r2SCAN gives a neutral Pd-on-Al antisite defect (Pd_Al) in FePd6Al (P4/mmm, no. 123) (32-atom cell, μ_i = μ_i(pure element)) an E_f of 2.2 eV.
r2SCAN gives a neutral Zn-site vacancy (V_Zn) in ZnAl (P4/nmm, no. 129) (Zn-rich case, periodic cell with 32 atoms) an E_f of 0.5 eV.
PBEsol gives a neutral Te vacancy in Pb3S2Te (P-1) (24-atom cell, from the pure elements) an E_f of 1.8 eV.
SOGGA11 predicts that a neutral Sb self-interstitial (Sb_i) in HfZrSbAs (P-3m1, no. 164) (32-atom cell, μ_i = μ_i(pure element)) (remark: doubtful: it includes the strain energy of another functional's geometry) has an E_f of 5.1 eV.
r2SCAN gives neutral H at an interstitial site (H_i) in SrPtGa6 (P4/mmm, no. 123) (32-atom cell, μ_i = μ_i(pure element)) an E_f of 0.5 eV.
LDA gives a neutral Si self-interstitial (Si_i) in BaCu2Si (Pmmn, no. 59) (32-atom cell, μ_i = μ_i(pure element)) (remark: doubtful: it includes the strain energy of another functional's geometry) an E_f of 0.6 eV.
MACE-MPA-0 (machine-learned potential) predicts that neutral N at an interstitial site (N_i) in CaFe2Al3 (Cmcm, no. 63) (24-atom cell, μ_i = μ_i(pure element)) has an E_f of -1.2 eV.
PET-OMat-S (machine-learned potential) gives a neutral Ni-site vacancy (V_Ni) (site 2 of 2) in CoPtNi6 (P-6m2, no. 187) (24-atom cell, μ_i = μ_i(pure element)) an E_f of 1.4 eV.
TM gives a neutral Ti-on-Ta antisite defect (Ti_Ta) (site 1 of 2) in Ta2TiC3 (P-3m1, no. 164) (48-atom cell, μ_i = μ_i(pure element)) (remark: doubtful: it includes the strain energy of another functional's geometry) an E_f of -0.9 eV.
r2SCAN predicts that a neutral Y-site vacancy (V_Y) (site 2 of 2) in LaY4Al5 (P4/mmm, no. 123) (40-atom cell, μ_i = μ_i(pure element)) has an E_f of 2.0 eV.
r2SCAN+SOC predicts that a neutral Ba-on-In antisite defect (Ba_In) in Ba9In4N (P-1, no. 2) (28-atom cell, μ_i = μ_i(pure element)) (remark: doubtful: it includes the strain energy of another functional's geometry) has an E_f of 1.3 eV.
AM05 predicts that a neutral S-site vacancy (V_S) (6-fold site) in beta-CsBiS2 (32-atom cell, μ_i = μ_i(pure element)) (remark: doubtful: it includes the strain energy of another functional's geometry) has an E_f of 1.5 eV.
HSE06 gives a neutral Ga-on-Al antisite defect (Ga_Al) (site 3 of 3) in In3Ga2Al3P8 (Pm, no. 6) (32-atom cell, μ_i = μ_i(pure element)) (remark: doubtful: it includes the strain energy of another functional's geometry) an E_f of 0.4 eV.
r2SCAN gives a neutral S self-interstitial (S_i) in In2Ga3P3S3 (Pm, no. 6) (33-atom cell, μ_i = μ_i(pure element)) an E_f of 0.8 eV.
r2SCAN predicts that a neutral Al-on-Ti antisite (site 2 of 5) in Ti5Cu3Al2 (P3m1) (40-atom cell, from the pure elements) has an E_f of -1.2 eV.
PET-MAD-S 1.6 (machine-learned potential) gives a neutral Al-site vacancy (V_Al) (site 1 of 3) in AgAl6 (I4/mmm, no. 139) (Ag-rich case, periodic cell with 35 atoms) an E_f of 0.7 eV.
r2SCAN predicts that a neutral O-site vacancy (V_O) (next to 1 Fe and 1 Li) in LiFePb2O6 (R3, no. 146) (40-atom cell, μ_i = μ_i(pure element)) has an E_f of 1.0 eV.
r2SCAN gives a neutral Au-on-Y antisite defect (Au_Y) in YAuBi2 (P4/mmm, no. 123) (32-atom cell, μ_i = μ_i(pure element)) an E_f of 2.9 eV.
r2SCAN+SOC predicts that a neutral Ti-site vacancy (V_Ti) (8-fold site) in Ti5Pt3 (P6_3/mcm, no. 193) (Ti-rich case, periodic cell with 32 atoms) (remark: doubtful: it includes the strain energy of another functional's geometry) has an E_f of 1.7 eV.
SOGGA predicts that a neutral Mo-site vacancy (V_Mo) (site 2 of 2) in Mo2Rh3Co3 (P-6m2, no. 187) (24-atom cell, μ_i = μ_i(pure element)) (remark: doubtful: it includes the strain energy of another functional's geometry) has an E_f of 3.4 eV.
HSE06 gives a neutral Nb-site vacancy (V_Nb) (site 2 of 5) in TiNb14Al (P4/mmm, no. 123) (32-atom cell, μ_i = μ_i(pure element)) (remark: doubtful: it includes the strain energy of another functional's geometry) an E_f of 2.0 eV.
TM predicts that a neutral Zn vacancy (next to 12 Zn) in Zn7Al (Fm-3m) (32-atom cell, Al-rich) (remark: doubtful: it includes the strain energy of another functional's geometry) has an E_f of 0.7 eV.
r2SCAN+D3(BJ)-ATM gives neutral O at an interstitial site (O_i) in Mg2Ru2P (C2/m, no. 12) (30-atom cell, μ_i = μ_i(pure element)) an E_f of -2.3 eV.
HSE06+D3(BJ) predicts that a neutral Hf self-interstitial (Hf_i) in Hf2Zr2TaSe10 (P-3m1, no. 164) (45-atom cell, μ_i = μ_i(pure element)) (remark: doubtful: it includes the strain energy of another functional's geometry) has an E_f of -0.7 eV.
r2SCAN+SOC predicts that a neutral Ti-site vacancy (V_Ti) (next to 4 Bi and 8 Ti) in Ti7Bi (I4/mmm, no. 139) (Bi-rich case, periodic cell with 32 atoms) (remark: doubtful: it includes the strain energy of another functional's geometry) has an E_f of 0.3 eV.
vdW-DF2 predicts that a neutral As-on-Co antisite defect (As_Co) in YHfCoAs2 (P6_3mc, no. 186) (30-atom cell, μ_i = μ_i(pure element)) has an E_f of 2.7 eV.
r2SCAN gives a neutral Pd-on-Mo antisite defect (Pd_Mo) in MoPd5 (Cmmm, no. 65) (Mo-rich case, periodic cell with 36 atoms) an E_f of -0.2 eV.
GAM gives neutral B at an interstitial site (B_i) in Hf4Zr3N8 (C2/m, no. 12) (30-atom cell, μ_i = μ_i(pure element)) (remark: doubtful: it includes the strain energy of another functional's geometry) an E_f of 2.2 eV.
MACE-MPA-0 (machine-learned potential) predicts that a neutral Pt vacancy in Zr2FePtSb2 (I-42d) (24-atom cell, from the pure elements) has an E_f of 2.3 eV.
PET-OMAD-S (machine-learned potential) gives a neutral Ca-on-Bi antisite defect (Ca_Bi) in Ca5Si2Bi (Fmmm, no. 69) (32-atom cell, μ_i = μ_i(pure element)) an E_f of 4.0 eV.
SevenNet-l3i5 (machine-learned potential) gives a neutral Xe interstitial in SrPdGe3 (I4mm) (25-atom cell, from the pure elements) an E_f of 4.8 eV.
PBEsol gives a neutral Mg-on-Co antisite defect (Mg_Co) in Mg2CoZn3 (R-3m, no. 166) (24-atom cell, μ_i = μ_i(pure element)) (remark: doubtful) an E_f of 0.8 eV.